DFT results

When tetragonal NaBiS₂ in P4/mmm, no. 123 is calculated with PBEsol (remark: doubtful: it includes the strain energy of another functional's geometry), the energy relative to the ordered Fdd2 structure is 68.28 meV atom⁻¹.